When Cs$_3$Cu$_2$Cl$_5$ (No. 62) is calculated with HSE06, the calculated direct gap E$_g$^dir is 4.24 eV and the bandgap calculated with spin–orbit coupling (SOC) is 4.22 eV.
When K$_2$GaNpCl$_6$ (No. 146) is calculated with r2SCAN+U, the total magnetic moment per atom is 0.40 μ_B/atom.
When KNa$_4$FeO$_4$ (No. 61) is calculated with r2SCAN+U, the E above hull is 0.0 meV/atom and the ρ is 2.84 g cm⁻³.
When monoclinic rubidium ruthenium fluoride (Rb2RuF8) (C2/m) is calculated with r2SCAN, the calculated direct gap E$_g$^dir is 2.04 eV.